DFT results

SrTiO3/SrZrO3 superlattice (perovskite structure, (110) orientation), 1 and 3 cation planes in turn, stress-free, space group P21, pseudocubic axes a ≤ b / r2SCAN+rVV10 (remark: not checked against measurements; the cell is polar, so this may be a frozen ferroelectric's response; omits the quantum motion that keeps real SrTiO3 non-polar) / ionic polarization from formal charges: 7.6 μC/cm²
perovskite KNbO3, (110) film at -2% biaxial strain, space group Amm2, pseudocubic axes a ≤ b / DFT (PBEsol) (remark: not checked against measurements; the cell is polar, so this may be a frozen ferroelectric's response) / ionic polarization from formal charges: 25.3 μC/cm²
(Nd, Al) co-substituted perovskite BaTiO3 (3 Nd on Ba sites and 3 Al on Ti sites per 8 formula units), one quasi-random cell, stress-free, space group P1, pseudocubic axes a ≤ b ≤ c / r2SCAN+rVV10 (remark: not checked against measurements; the cell is polar, so this may be a frozen ferroelectric's response; includes local shifts around the defects) / ionic polarization from formal charges: 7.6 μC/cm²
perovskite SrZrO3 with 1 La_Sr and 1 Li_Sr substitutions in 8 formula units, lowest arrangement found, stress-free, space group Pm, pseudocubic axes a ≤ b ≤ c / DFT (PBEsol) (remark: not checked against measurements; the cell is polar, so this may be a frozen ferroelectric's response; includes local shifts around the defects) / ionic polarization from formal charges: 13.2 μC/cm²